Relaxed structures from a DFT study of a Si vacancy near the interface of Si2N2O on Si(001)

They can include metastable forms and reference structures, such as a clean host or a free molecule. Learned potentials proposed many of the starting structures, and made any amorphous part.

A periodic cell (H8N50O25Si160, charge -4), relaxed in r2SCAN:
243
Lattice="11.5491 0 0 0 11.5491 0 -0.0578 0.2343 28.0609" pbc="T T T"
O 7.343 7.463 0.125
N 11.361 0.271 0.155
O 6.005 2.968 0.214
N 3.485 3.426 0.273
Si 6.75 0.032 0.798
Si 9.512 3.899 0.804
Si 1.401 0.401 0.912
Si 5.862 7.558 0.902
Si 1.338 7.814 0.922
Si 9.729 0.143 0.961
Si 10.467 7.834 1.011
Si 2.055 4.091 1.096
Si 4.879 3.416 1.332
Si 5.95 9.613 2.031
Si 1.907 9.863 2.025
Si 9.628 5.891 2.101
Si 5.627 5.598 2.172
Si 9.746 9.72 2.239
Si 9.399 2.056 2.284
Si 1.637 2.188 2.408
Si 1.929 6.032 2.358
Si 7.273 1.953 3.276
Si 3.894 2.245 3.287
Si 3.936 9.835 3.32
Si 7.651 5.799 3.472
Si 7.755 9.643 3.532
Si 11.485 5.828 3.603
Si 3.864 6.02 3.648
Si 0.092 9.803 3.596
Si 11.293 2.109 3.691
Si 3.923 0.247 4.679
Si 7.683 0.139 4.767
Si 7.685 3.823 4.798
Si 3.827 4.009 4.873
Si 7.697 7.728 4.878
Si -0.005 7.825 4.909
Si 3.887 7.995 4.872
Si 11.529 0.155 4.969
Si 11.458 3.991 5.043
Si 5.78 0.141 6.163
Si 9.553 0.121 6.239
Si 2.005 0.187 6.163
Si 5.785 3.995 6.196
Si 1.95 7.851 6.239
Si 1.921 3.971 6.254
Si 9.504 3.999 6.3
Si 9.606 7.807 6.277
Si 5.785 7.857 6.265
Si 9.59 2.05 7.614
Si 1.941 2.055 7.606
Si 5.77 2.065 7.555
Si 1.94 5.9 7.592
Si 5.753 5.891 7.595
Si 1.938 9.806 7.561
Si 5.767 9.801 7.593
Si 9.58 9.759 7.616
Si 9.6 5.896 7.66
Si 0.003 9.774 8.94
Si -0.01 2.05 8.953
Si 3.865 2.067 8.958
Si 7.666 2.052 8.973
Si 0.012 5.872 8.962
Si 3.837 5.865 8.98
Si 7.66 5.89 8.996
Si 3.845 9.771 8.968
Si 7.666 9.779 8.998
Si -0.001 0.145 10.333
Si 3.848 0.165 10.335
Si 0.022 7.808 10.28
Si 3.835 7.808 10.295
Si 7.654 7.824 10.324
Si 7.668 0.162 10.373
Si 3.829 3.947 10.387
Si 0.009 3.954 10.363
Si 7.673 3.95 10.379
Si 9.629 7.781 11.606
Si 9.624 0.144 11.691
Si 1.926 0.203 11.698
Si 5.741 0.16 11.738
Si 9.625 3.928 11.725
Si 1.927 7.809 11.667
Si 5.729 7.766 11.677
Si 1.906 3.936 11.78
Si 5.746 3.914 11.759
Si 9.629 9.697 12.933
Si 1.918 9.785 12.946
Si 9.595 5.895 13.029
Si 5.702 9.71 12.97
Si 9.666 2.017 13.147
Si 5.756 5.848 13.088
Si 1.943 5.907 13.085
Si 1.904 2.034 13.237
Si 5.73 2.038 13.226
Si 7.668 9.569 14.204
Si 3.788 9.718 14.344
Si 0.006 9.839 14.274
Si 11.516 6.001 14.375
Si 7.743 1.96 14.516
Si 3.864 5.826 14.504
Si 7.691 5.803 14.453
Si -0.023 2.05 14.681
Si 3.802 2.007 14.705
Si 7.657 11.4 15.59
Si 3.798 7.822 15.727
Si 7.59 7.768 15.725
Si -0.018 8.002 15.659
Si 0.025 4.186 15.836
Si 7.827 3.908 15.889
Si 3.803 11.469 15.912
Si 11.445 11.502 15.941
Si 3.826 4.024 16.072
Si 9.555 8.223 16.896
Si 5.847 10.681 16.883
Si 1.863 7.865 17.071
Si 5.657 8.185 17.087
Si 9.365 11.114 17.15
Si 5.905 3.657 17.213
Si 9.748 4.434 17.288
Si 1.825 4.643 17.302
Si 1.833 11.101 17.253
O 9.279 0.997 18.007
N 1.701 6.301 18.031
N 1.911 9.442 18.001
N 9.094 9.59 18.066
N 6.084 2.175 18.277
H 10.062 3.372 18.273
Si 9.772 6.582 18.449
O 1.544 3.502 18.49
O 5.33 7.251 18.467
N 1.94 0.638 18.628
N 6.317 4.676 18.639
Si 6.154 0.469 18.722
N 8.264 7.142 19.11
Si 1.749 2.196 19.413
Si 5.511 5.955 19.443
Si 8.843 1.434 19.486
Si 6.641 3.245 19.507
Si 8.307 8.84 19.487
N 11.033 7.044 19.637
N 4.873 11.187 19.639
Si 3.329 0.319 19.723
Si 1.126 6.549 19.67
Si 1.678 9.44 19.703
N 7.492 0.454 19.886
H 7.937 6.661 19.943
N 3.385 2.024 19.988
N 8.242 2.992 19.968
N 4.109 5.109 20
O 6.832 9.357 20.011
O 0.108 9.641 20.092
N 2.133 7.891 20.349
O 10.126 1.147 20.438
N 2.553 10.606 20.637
Si 4.123 3.393 20.674
Si 10.853 8.373 20.734
N 1.335 5.309 20.782
Si 5.515 9.983 20.795
N 0.808 2.485 20.921
O 5.717 3.108 20.858
O 6.245 6.422 20.892
N 9.239 8.774 20.952
Si 2.997 5.451 21.237
N 4.753 8.558 21.511
Si 7.485 0.313 21.598
Si 10.853 2.05 21.574
Si 8.435 3.245 21.676
O 10.047 3.476 21.778
Si 1.327 3.897 21.78
Si 3.087 8.098 21.825
N 3.042 3.859 21.87
N 6.031 11.102 22.041
H 7.705 4.425 22.112
Si 5.915 7.377 22.201
O -0.044 8.098 22.201
Si 2.43 10.736 22.311
N 8.71 10.949 22.322
N 8.043 1.75 22.483
N 3.076 6.547 22.519
Si 8.686 9.263 22.495
N 7.245 8.32 22.832
O 1.081 11.411 22.828
O 3.626 11.621 22.861
N 2.537 9.202 22.993
N 10.761 1.401 23.189
Si 5.156 0.276 23.305
Si 9.151 0.693 23.387
N 5.15 1.999 23.374
H 6.038 2.481 23.433
N 0.777 4.264 23.428
N 5.364 6.329 23.595
Si 11.042 8.002 23.755
H 7.018 8.447 23.819
Si 0.815 1.07 23.878
N 2.193 2.114 23.926
N 10.39 6.445 23.928
N 9.738 9.119 23.916
Si 3.738 5.941 24.019
O 7.76 5.644 24.123
Si 3.864 2.578 24.309
N 3.466 4.284 24.428
Si 11.264 5.082 24.426
Si 2.137 9.3 24.649
Si 1.863 3.653 24.651
N 0.828 8.146 24.837
Si 9.133 5.838 24.899
Si 6.376 5.918 24.898
N 5.466 11.364 24.916
N 8.558 11.557 24.872
H 1.673 10.619 24.951
N 9.873 4.298 25.058
H 5.333 10.411 25.225
Si 9.262 10.051 25.289
O 0.599 0.731 25.441
N 3.162 6.752 25.428
O 6.465 7.309 25.741
O 3.412 9.265 25.728
O 6.137 4.672 25.935
N 0.606 5.53 25.867
Si 1.47 6.957 25.902
N 4.136 2.079 25.966
N 6.921 2 26.057
Si 5.467 1.019 26.156
O 8.167 9.228 26.168
O 10.502 10.505 26.234
Si 8.292 0.985 26.317
N 9.822 1.751 26.278
N 1.603 3.239 26.309
O 8.892 6.683 26.261
Si 11.01 0.507 26.545
Si 9.731 3.423 26.504
Si 7.734 7.76 26.655
Si 3.512 7.923 26.67
Si 6.798 3.499 26.937
Si 2.941 2.474 27.137
Si 0.763 4.414 27.247
N 8.36 3.909 27.437
N 1.946 7.678 27.393
O 5.537 0.318 27.617
N 10.775 3.968 27.727
O 4.694 7.951 27.728
H 10.017 8.197 27.652
O 2.426 1.055 27.79
N 8.251 0.251 27.895

A periodic cell (H8N50O25Si160, charge -3, net moment 1 μB), relaxed in r2SCAN:
243
Lattice="11.5491 0 0 0 11.5491 0 -0.0578 0.2343 28.0609" pbc="T T T"
O 7.343 7.472 0.124
N 11.371 0.265 0.154
O 6.012 2.975 0.223
N 3.486 3.434 0.272
Si 6.761 0.009 0.792
Si 9.518 3.9 0.802
Si 1.41 0.398 0.91
Si 5.861 7.572 0.89
Si 1.341 7.813 0.918
Si 9.746 0.139 0.964
Si 10.47 7.831 1.008
Si 2.055 4.096 1.094
Si 4.878 3.431 1.326
Si 5.952 9.619 2.045
Si 1.912 9.861 2.024
Si 9.63 5.889 2.099
Si 5.623 5.614 2.174
Si 9.754 9.714 2.24
Si 9.426 2.052 2.28
Si 1.643 2.187 2.404
Si 1.927 6.034 2.36
Si 7.296 1.901 3.244
Si 3.889 2.251 3.285
Si 3.934 9.837 3.325
Si 7.649 5.788 3.464
Si 7.766 9.626 3.537
Si 11.484 5.825 3.604
Si 0.099 9.797 3.597
Si 11.308 2.102 3.698
Si 3.86 6.023 3.654
Si 3.924 0.251 4.68
Si 7.689 0.117 4.771
Si 7.663 3.8 4.773
Si 3.819 4.01 4.875
Si 7.698 7.711 4.88
Si -0.002 7.819 4.911
Si 3.888 7.994 4.879
Si 11.534 0.146 4.972
Si 11.454 3.988 5.044
Si 5.781 0.134 6.164
Si 9.559 0.111 6.242
Si 2.007 0.184 6.169
Si 5.779 3.987 6.191
Si 1.95 7.847 6.244
Si 1.915 3.968 6.257
Si 9.49 3.98 6.286
Si 5.787 7.85 6.267
Si 9.607 7.797 6.276
Si 9.587 2.04 7.613
Si 1.939 2.051 7.608
Si 5.767 2.059 7.555
Si 1.939 5.895 7.596
Si 5.753 5.881 7.594
Si 9.579 9.748 7.618
Si 1.938 9.801 7.565
Si 5.767 9.795 7.594
Si 9.594 5.877 7.65
Si 0.003 9.766 8.941
Si -0.013 2.043 8.952
Si 7.664 2.047 8.97
Si 3.863 2.065 8.957
Si 0.008 5.86 8.96
Si 3.837 5.859 8.981
Si 7.66 5.882 8.995
Si 3.845 9.767 8.969
Si 7.664 9.776 8.999
Si -0.004 0.139 10.33
Si 3.846 0.164 10.334
Si 0.018 7.798 10.278
Si 3.833 7.803 10.294
Si 7.653 7.818 10.321
Si 7.667 0.16 10.373
Si 0.006 3.945 10.364
Si 3.827 3.943 10.388
Si 7.671 3.943 10.379
Si 9.626 7.778 11.604
Si 9.622 0.14 11.693
Si 1.924 0.198 11.697
Si 5.738 0.159 11.741
Si 9.622 3.925 11.73
Si 1.925 7.805 11.663
Si 5.728 7.763 11.675
Si 1.903 3.932 11.783
Si 5.745 3.911 11.761
Si 9.628 9.693 12.932
Si 1.916 9.778 12.943
Si 9.589 5.894 13.027
Si 5.7 9.707 12.967
Si 5.755 5.847 13.087
Si 1.936 5.906 13.085
Si 1.9 2.028 13.238
Si 5.728 2.036 13.23
Si 9.664 2.012 13.151
Si 7.667 9.566 14.199
Si 3.785 9.716 14.339
Si 0.005 9.842 14.273
Si 11.509 6.006 14.373
Si 7.74 1.958 14.515
Si 3.861 5.825 14.498
Si 7.687 5.801 14.45
Si 3.799 2.005 14.703
Si -0.025 2.052 14.679
Si 7.656 11.392 15.59
Si 3.791 7.82 15.724
Si 7.592 7.767 15.724
Si -0.02 8.007 15.66
Si 0.018 4.194 15.834
Si 7.824 3.908 15.889
Si 3.801 11.463 15.911
Si 11.443 11.504 15.941
Si 3.822 4.023 16.072
Si 9.553 8.227 16.9
Si 5.846 10.69 16.891
Si 1.859 7.869 17.074
Si 5.655 8.182 17.081
Si 5.904 3.666 17.219
Si 9.362 11.117 17.155
Si 9.745 4.433 17.294
Si 1.819 4.644 17.306
Si 1.831 11.103 17.257
O 9.274 1.001 18.005
N 1.699 6.303 18.027
N 1.908 9.445 18
N 9.094 9.592 18.065
N 6.083 2.183 18.274
H 10.066 3.367 18.271
O 1.534 3.5 18.485
Si 9.769 6.584 18.451
O 5.332 7.26 18.463
N 1.939 0.641 18.626
N 6.317 4.685 18.637
Si 6.154 0.478 18.729
N 8.262 7.145 19.11
Si 1.746 2.198 19.415
Si 5.509 5.963 19.444
Si 8.843 1.44 19.488
Si 6.643 3.252 19.508
Si 8.305 8.843 19.491
N 11.031 7.047 19.631
N 4.873 11.193 19.64
Si 3.329 0.324 19.724
Si 1.125 6.551 19.67
Si 1.677 9.443 19.705
N 7.492 0.462 19.887
H 7.934 6.665 19.944
N 3.385 2.029 19.983
N 8.244 2.999 19.967
N 4.107 5.114 19.995
O 6.83 9.363 20.003
O 0.107 9.643 20.09
N 2.133 7.893 20.345
O 10.127 1.151 20.436
N 2.554 10.611 20.637
Si 4.122 3.397 20.671
Si 10.852 8.375 20.734
N 1.335 5.311 20.779
Si 5.515 9.988 20.798
N 0.808 2.487 20.921
O 5.716 3.114 20.856
O 6.244 6.429 20.889
N 9.239 8.779 20.951
Si 2.997 5.455 21.236
N 4.753 8.562 21.511
Si 7.485 0.318 21.602
Si 10.854 2.053 21.574
Si 8.437 3.251 21.677
O 10.05 3.48 21.776
Si 1.327 3.9 21.78
Si 3.087 8.1 21.824
N 3.044 3.863 21.868
N 6.032 11.105 22.044
H 7.706 4.432 22.111
Si 5.915 7.381 22.202
O -0.047 8.095 22.198
Si 2.431 10.739 22.311
N 8.711 10.954 22.324
N 8.045 1.755 22.483
N 3.077 6.549 22.517
Si 8.686 9.268 22.496
N 7.245 8.324 22.832
O 1.083 11.419 22.823
O 3.629 11.613 22.874
N 2.53 9.203 22.989
N 10.762 1.405 23.191
Si 5.16 0.275 23.314
Si 9.153 0.698 23.389
N 5.154 1.998 23.378
H 6.041 2.482 23.425
N 0.779 4.266 23.428
N 5.365 6.332 23.595
Si 11.04 8.001 23.753
H 7.015 8.455 23.817
Si 0.818 1.075 23.876
N 2.197 2.116 23.927
N 10.388 6.444 23.928
N 9.739 9.121 23.916
Si 3.739 5.944 24.017
O 7.759 5.641 24.125
Si 3.868 2.582 24.309
N 3.47 4.287 24.427
Si 11.264 5.082 24.425
Si 1.867 3.656 24.65
Si 2.131 9.302 24.644
N 0.826 8.145 24.836
Si 9.133 5.837 24.9
Si 6.377 5.92 24.899
H 1.662 10.619 24.946
N 5.47 11.365 24.928
N 8.56 11.561 24.875
N 9.874 4.297 25.06
H 5.316 10.414 25.238
Si 9.264 10.053 25.288
O 0.602 0.735 25.441
N 3.163 6.756 25.426
O 6.465 7.312 25.741
O 3.407 9.272 25.724
O 6.139 4.677 25.942
N 0.607 5.531 25.866
Si 1.47 6.958 25.9
N 4.141 2.085 25.969
N 6.925 2.003 26.066
Si 5.47 1.025 26.162
O 8.17 9.232 26.17
O 10.502 10.507 26.237
Si 8.295 0.988 26.32
N 9.825 1.75 26.289
N 1.607 3.241 26.309
O 8.892 6.684 26.263
Si 11.016 0.506 26.544
Si 9.735 3.424 26.506
Si 7.736 7.763 26.652
Si 3.511 7.93 26.663
Si 6.801 3.504 26.941
Si 2.944 2.478 27.136
Si 0.765 4.417 27.244
N 8.364 3.91 27.442
N 1.948 7.679 27.392
O 5.54 0.336 27.635
N 10.78 3.969 27.729
O 4.693 7.966 27.722
H 10.018 8.198 27.65
O 2.435 1.058 27.792
N 8.252 0.256 27.909

A periodic cell (H8N50O25Si160, charge -2), relaxed in r2SCAN:
243
Lattice="11.5491 0 0 0 11.5491 0 -0.0578 0.2343 28.0609" pbc="T T T"
O 7.349 7.56 0.125
N 11.309 0.291 0.201
N 3.606 3.177 0.2
Si 6.49 11.515 0.523
Si 1.379 0.345 0.916
Si 5.218 2.99 0.934
Si 9.484 3.914 0.855
Si 5.885 7.607 0.917
Si 1.383 7.759 0.939
Si 9.668 0.167 1.013
O 5.83 1.402 0.956
Si 2.239 3.961 1.049
Si 10.501 7.827 1.031
Si 1.919 9.825 2.041
Si 5.756 5.537 2.103
Si 9.676 5.899 2.146
Si 5.973 9.729 2.077
Si 2.036 5.937 2.314
Si 9.769 9.722 2.253
Si 1.761 2.12 2.418
Si 9.429 2.081 2.365
Si 4.035 2.248 3.282
Si 3.942 9.878 3.355
Si 7.694 5.85 3.488
Si 7.414 2.045 3.562
Si 0.031 5.791 3.584
Si 3.979 5.971 3.6
Si 7.799 9.699 3.574
Si 0.118 9.793 3.611
Si 11.389 2.094 3.682
Si 3.97 0.292 4.705
Si 3.947 7.96 4.834
Si 7.772 0.146 4.891
Si 7.747 3.933 4.895
Si 3.883 3.99 4.872
Si 0.055 7.798 4.893
Si 7.736 7.766 4.904
Si 0.038 0.148 4.983
Si 11.53 3.972 5.041
Si 5.816 0.133 6.203
Si 2.058 0.185 6.181
Si 5.808 4.005 6.233
Si 2.01 7.843 6.222
Si 9.648 0.091 6.31
Si 1.984 3.97 6.259
Si 9.596 3.995 6.336
Si 9.667 7.799 6.278
Si 5.816 7.861 6.276
Si 9.638 2.041 7.647
Si 1.982 2.055 7.617
Si 5.808 2.066 7.58
Si 1.983 5.897 7.594
Si 5.784 5.899 7.622
Si 1.99 9.792 7.569
Si 5.802 9.795 7.621
Si 9.647 5.896 7.683
Si 9.655 9.728 7.662
Si 0.038 2.043 8.97
Si 7.702 2.05 8.989
Si 3.897 2.067 8.973
Si 0.063 5.865 8.977
Si 3.867 5.867 8.996
Si 7.698 5.886 9.011
Si 0.069 9.747 8.973
Si 3.88 9.765 8.989
Si 7.71 9.769 9.011
Si 0.035 0.134 10.339
Si 3.876 0.168 10.347
Si 0.064 7.786 10.304
Si 3.861 7.803 10.311
Si 7.687 7.817 10.336
Si 7.701 0.157 10.382
Si 0.04 3.943 10.374
Si 3.855 3.946 10.398
Si 7.7 3.944 10.392
Si 9.659 7.775 11.611
Si 9.656 0.135 11.702
Si 1.954 0.194 11.712
Si 9.651 3.926 11.741
Si 1.96 7.798 11.687
Si 5.758 7.763 11.687
Si 5.766 0.155 11.754
Si 1.931 3.932 11.801
Si 5.77 3.914 11.776
Si 9.653 9.688 12.936
Si 9.608 5.895 13.034
Si 5.72 9.705 12.977
Si 1.935 9.773 12.952
Si 5.775 5.848 13.1
Si 1.951 5.904 13.103
Si 1.918 2.025 13.25
Si 5.748 2.036 13.241
Si 9.686 2.009 13.159
Si 7.691 9.559 14.194
Si 3.797 9.715 14.339
Si 0.024 9.843 14.275
Si 11.518 6.01 14.378
Si 7.76 1.955 14.515
Si 3.876 5.824 14.5
Si 7.706 5.798 14.453
Si 3.812 2.001 14.7
Si -0.01 2.057 14.681
Si 7.67 11.379 15.584
Si 3.786 7.817 15.726
Si 7.609 7.763 15.727
Si -0.013 8.011 15.663
Si 0.013 4.205 15.841
Si 7.828 3.904 15.895
Si 3.803 11.454 15.913
Si 11.448 11.506 15.937
Si 3.815 4.022 16.073
Si 9.562 8.229 16.91
Si 5.855 10.692 16.879
Si 1.853 7.87 17.084
Si 5.657 8.171 17.074
Si 5.893 3.683 17.215
Si 9.368 11.122 17.161
Si 9.744 4.427 17.313
Si 1.806 4.647 17.326
Si 1.823 11.106 17.265
O 9.285 1.019 17.983
N 1.686 6.305 18.032
N 1.89 9.444 17.994
N 9.104 9.595 18.061
N 6.065 2.193 18.246
H 10.087 3.361 18.279
O 1.512 3.501 18.487
Si 9.765 6.583 18.461
O 5.323 7.267 18.454
N 1.915 0.655 18.615
N 6.294 4.698 18.624
Si 6.138 0.487 18.706
N 8.256 7.152 19.098
Si 1.72 2.203 19.428
Si 5.487 5.969 19.448
Si 8.833 1.456 19.466
Si 6.623 3.259 19.49
Si 8.3 8.847 19.487
N 11.013 7.042 19.643
N 4.834 11.178 19.569
Si 3.302 0.325 19.716
Si 1.108 6.55 19.687
Si 1.648 9.437 19.701
N 7.488 0.464 19.845
N 8.223 3.01 19.944
H 7.908 6.671 19.924
O 6.809 9.359 19.943
N 3.362 2.031 19.982
N 4.087 5.123 20.004
O 0.076 9.632 20.077
N 2.109 7.894 20.35
O 10.103 1.156 20.426
N 2.512 10.611 20.614
Si 4.1 3.397 20.682
Si 10.829 8.375 20.749
Si 5.486 9.974 20.731
O 5.698 3.116 20.831
N 1.314 5.306 20.785
N 0.779 2.49 20.925
O 6.243 6.436 20.875
N 9.215 8.79 20.957
Si 2.974 5.459 21.248
N 4.736 8.555 21.471
Si 7.471 0.317 21.564
Si 10.818 2.059 21.575
Si 8.401 3.258 21.664
O 10.012 3.487 21.766
Si 1.299 3.897 21.802
Si 3.075 8.108 21.831
N 3.02 3.867 21.874
N 5.995 11.122 21.927
H 7.669 4.438 22.098
Si 5.898 7.383 22.192
O 11.479 8.104 22.214
Si 2.382 10.754 22.291
N 8.664 10.96 22.344
N 8.001 1.759 22.455
N 3.051 6.557 22.529
Si 8.667 9.276 22.512
O 3.569 11.717 22.713
N 7.217 8.341 22.827
O 1.027 11.395 22.838
N 2.551 9.234 22.995
Si 5.108 0.336 23.142
N 10.707 1.411 23.186
N 5.084 2.053 23.284
Si 9.094 0.717 23.402
H 5.965 2.536 23.406
N 0.73 4.27 23.434
N 5.348 6.327 23.572
Si 11.039 8.019 23.781
H 6.988 8.455 23.815
Si 0.751 1.066 23.878
N 2.113 2.124 23.903
N 9.732 9.147 23.932
Si 3.726 5.931 24.025
N 10.391 6.466 23.984
O 7.761 5.721 24.104
Si 3.79 2.559 24.255
N 3.42 4.271 24.445
Si 11.238 5.08 24.462
Si 1.808 3.661 24.68
Si 2.147 9.312 24.66
N 5.5 11.366 24.683
N 0.847 8.137 24.843
Si 6.366 5.938 24.881
Si 9.111 5.872 24.927
H 5.632 10.4 24.939
N 8.526 11.606 24.911
H 1.673 10.631 24.961
N 9.831 4.326 25.116
Si 9.229 10.087 25.3
O 0.511 0.715 25.435
N 3.187 6.75 25.442
O 6.418 7.326 25.745
O 3.416 9.27 25.735
N 4.064 1.924 25.871
O 6.139 4.686 25.888
N 0.668 5.467 25.871
Si 1.493 6.933 25.906
Si 5.437 0.91 25.995
N 6.817 1.993 26.149
O 8.109 9.261 26.137
N 1.56 3.147 26.318
O 8.852 6.715 26.287
O 10.426 10.526 26.305
Si 8.227 1.031 26.38
N 9.764 1.777 26.362
Si 10.958 0.527 26.582
Si 9.668 3.456 26.569
Si 7.69 7.798 26.641
Si 3.527 7.935 26.679
Si 2.902 2.31 27.069
Si 6.637 3.549 27.058
O 5.546 11.401 27.24
Si 0.782 4.347 27.285
N 1.956 7.667 27.397
N 8.284 3.888 27.532
O 2.366 0.907 27.735
H 10.058 8.173 27.669
N 10.749 4.016 27.768
O 4.679 7.982 27.78
N 8.133 0.32 27.996

A periodic cell (H8N50O25Si160, charge -1, net moment 1 μB), relaxed in r2SCAN:
243
Lattice="11.5491 0 0 0 11.5491 0 -0.0578 0.2343 28.0609" pbc="T T T"
O 7.352 7.554 0.117
N 11.336 0.282 0.189
N 3.656 3.192 0.223
Si 6.523 0.063 0.554
Si 5.318 3.103 0.824
Si 9.502 3.943 0.819
Si 1.404 0.334 0.907
Si 5.884 7.625 0.891
Si 1.387 7.752 0.929
Si 9.693 0.144 0.982
Si 10.503 7.825 1.018
O 6.019 1.557 1.056
Si 2.264 3.958 1.06
Si 1.92 9.813 2.038
Si 5.726 5.53 2.087
Si 9.675 5.902 2.136
Si 5.959 9.761 2.065
Si 9.77 9.713 2.244
Si 9.503 2.081 2.295
Si 2.022 5.93 2.315
Si 1.773 2.106 2.418
Si 3.978 2.175 3.377
Si 3.929 9.857 3.368
Si 7.679 5.839 3.455
Si 7.785 9.665 3.546
Si 0.018 5.783 3.584
Si 3.953 5.928 3.612
Si 0.114 9.78 3.607
Si 7.652 2.016 3.685
Si 11.407 2.086 3.7
Si 3.902 0.239 4.765
Si 3.932 7.929 4.833
Si 7.724 0.053 4.931
Si 3.82 3.956 4.901
Si 7.69 3.978 4.925
Si 7.706 7.745 4.894
Si 0.039 7.788 4.892
Si 0.013 0.126 4.987
Si 11.503 3.97 5.046
Si 2.008 0.148 6.227
Si 5.763 0.107 6.234
Si 1.99 7.821 6.226
Si 9.63 0.079 6.322
Si 1.938 3.964 6.293
Si 5.746 3.985 6.257
Si 9.571 3.974 6.343
Si 5.793 7.84 6.279
Si 9.644 7.779 6.267
Si 1.95 2.039 7.634
Si 5.784 2.047 7.601
Si 1.95 5.89 7.615
Si 5.756 5.886 7.633
Si 1.956 9.756 7.593
Si 5.778 9.765 7.639
Si 9.608 2.026 7.659
Si 9.615 5.884 7.685
Si 9.623 9.704 7.664
Si 0.01 2.03 8.985
Si 7.679 2.036 9.004
Si 3.869 2.052 8.985
Si 0.031 5.854 8.987
Si 3.84 5.854 9.007
Si 7.672 5.872 9.019
Si 0.035 9.724 8.984
Si 3.854 9.746 9.003
Si 7.686 9.752 9.022
Si 0.01 0.118 10.345
Si 0.028 7.77 10.317
Si 3.84 7.788 10.323
Si 7.664 7.802 10.345
Si 7.682 0.142 10.391
Si 3.856 0.152 10.355
Si 0.015 3.933 10.384
Si 3.835 3.934 10.406
Si 7.681 3.933 10.401
Si 9.632 7.763 11.626
Si 9.636 0.124 11.711
Si 1.932 0.183 11.715
Si 1.936 7.785 11.691
Si 5.738 7.751 11.696
Si 5.747 0.145 11.761
Si 1.911 3.922 11.806
Si 5.751 3.904 11.783
Si 9.631 3.918 11.752
Si 9.636 9.679 12.944
Si 9.589 5.885 13.045
Si 5.706 9.695 12.982
Si 1.918 9.763 12.953
Si 5.76 5.838 13.106
Si 1.934 5.894 13.107
Si 5.734 2.027 13.245
Si 9.671 2 13.165
Si 1.901 2.015 13.252
Si 7.676 9.553 14.2
Si 3.783 9.709 14.339
Si 0.01 9.837 14.277
Si 11.503 6.004 14.383
Si 7.747 1.949 14.518
Si 3.862 5.818 14.502
Si 7.69 5.79 14.461
Si 3.799 1.995 14.701
Si -0.022 2.051 14.684
Si 7.662 11.376 15.587
Si 3.779 7.813 15.724
Si 7.601 7.758 15.731
Si -0.02 8.006 15.665
Si 0.005 4.2 15.843
Si 7.823 3.898 15.897
Si 3.795 11.45 15.911
Si 11.441 11.502 15.938
Si 3.808 4.016 16.074
Si 9.557 8.225 16.909
Si 5.847 10.692 16.881
Si 1.85 7.869 17.083
Si 5.651 8.174 17.071
Si 5.89 3.68 17.215
Si 9.365 11.12 17.16
Si 9.74 4.423 17.316
Si 1.802 4.646 17.323
Si 1.82 11.105 17.262
O 9.284 1.018 17.98
N 1.685 6.304 18.028
N 1.892 9.445 17.989
N 9.102 9.593 18.057
N 6.068 2.194 18.247
H 10.085 3.354 18.278
O 5.319 7.271 18.45
O 1.506 3.501 18.484
Si 9.764 6.581 18.462
N 1.918 0.654 18.611
N 6.296 4.699 18.619
Si 6.142 0.491 18.706
N 8.256 7.151 19.099
Si 1.722 2.203 19.422
Si 5.489 5.973 19.439
Si 8.838 1.459 19.463
Si 6.628 3.263 19.488
Si 8.301 8.847 19.484
N 11.015 7.045 19.639
N 4.843 11.188 19.575
Si 3.307 0.33 19.71
Si 1.11 6.552 19.682
Si 1.653 9.442 19.697
N 7.492 0.469 19.847
N 8.229 3.015 19.942
H 7.911 6.672 19.926
O 6.812 9.364 19.941
N 3.366 2.036 19.973
N 4.09 5.126 19.994
O 0.082 9.64 20.072
N 2.112 7.897 20.344
O 10.109 1.162 20.423
N 2.522 10.615 20.613
Si 4.105 3.402 20.668
Si 10.835 8.381 20.74
Si 5.493 9.983 20.732
O 5.702 3.12 20.829
N 1.321 5.308 20.782
N 0.789 2.49 20.923
O 6.245 6.443 20.865
N 9.221 8.793 20.951
Si 2.981 5.462 21.241
N 4.737 8.566 21.466
Si 7.479 0.323 21.564
Si 10.826 2.066 21.569
Si 8.411 3.265 21.659
O 10.022 3.494 21.763
Si 1.312 3.899 21.793
Si 3.076 8.113 21.821
N 3.032 3.869 21.87
N 6.007 11.123 21.938
H 7.676 4.443 22.095
Si 5.904 7.4 22.172
O 11.488 8.114 22.205
Si 2.394 10.757 22.288
N 8.678 10.967 22.34
N 8.013 1.765 22.455
N 3.056 6.562 22.52
Si 8.674 9.282 22.502
O 3.585 11.7 22.746
N 7.218 8.361 22.812
O 1.042 11.408 22.829
N 2.55 9.234 22.989
Si 5.125 0.326 23.162
N 10.723 1.421 23.184
N 5.109 2.043 23.294
Si 9.112 0.724 23.391
H 5.989 2.538 23.366
N 0.748 4.269 23.43
N 5.357 6.349 23.554
Si 11.051 8.028 23.77
H 6.964 8.505 23.79
Si 0.772 1.08 23.866
N 2.137 2.134 23.904
N 9.738 9.147 23.927
Si 3.739 5.945 24.01
N 10.415 6.472 23.978
O 7.789 5.757 24.073
Si 3.811 2.578 24.239
N 3.441 4.287 24.437
Si 11.256 5.083 24.448
Si 1.832 3.673 24.676
Si 2.147 9.32 24.65
N 5.512 11.367 24.718
Si 6.391 5.97 24.841
N 0.851 8.145 24.843
Si 9.131 5.884 24.911
N 8.549 11.612 24.905
H 5.572 10.399 24.995
H 1.668 10.636 24.952
N 9.846 4.334 25.102
Si 9.246 10.089 25.292
O 0.54 0.73 25.43
N 3.197 6.762 25.429
O 6.434 7.341 25.732
O 3.414 9.287 25.734
O 6.175 4.701 25.832
N 4.094 1.97 25.868
N 0.689 5.465 25.863
Si 1.502 6.938 25.893
Si 5.455 0.952 25.991
N 6.856 2.011 26.121
O 8.131 9.272 26.15
N 1.599 3.158 26.324
O 8.865 6.717 26.279
O 10.447 10.53 26.296
Si 8.256 1.038 26.359
N 9.793 1.783 26.36
Si 9.702 3.462 26.549
Si 10.985 0.528 26.566
Si 7.706 7.804 26.631
Si 3.529 7.945 26.662
Si 6.686 3.577 26.979
Si 2.938 2.328 27.072
Si 0.814 4.353 27.279
O 5.51 11.541 27.315
N 1.964 7.662 27.392
N 8.313 3.907 27.503
O 2.402 0.927 27.746
H 10.058 8.169 27.657
N 10.778 4.025 27.759
O 4.685 7.996 27.759
N 8.152 0.333 27.983
